At the r2SCAN meta-GGA level, Li1 Mg2 N4 Re1 (Pmn21, #31) shows an electron effective mass of 2.10 m₀.